| Formula | Symmetry | Method | Remark | Volume [Å³/atom] |
|---|---|---|---|---|
| GaZn$_2$Nb | P4/mmm, tetragonal | PET-OMat-S (machine-learned potential) | - | 15.5 |
| SnThNa$_2$S$_4$ | P2/m, monoclinic | HSE06 | - | 24.7 |
| GaAgPtPd | I4/mmm, tetragonal | MACE-MPA-0 (machine-learned potential) | - | 15.8 |
| Ti$_2$ZrO | Cmmm, orthorhombic | BLYP | - | 15.5 |
| CuLi$_3$ | Pmm2, orthorhombic | PBEsol | doubtful: two programs disagree under PBEsol | 14.6 |
| Ti6C | Cmmm | PBEsol | - | 15.1 |
| InAuY$_2$ | P4/mmm, tetragonal | r2SCAN | - | 24.9 |
| Bi2TaNbO8 | C2 | PBEsol | - | 13.0 |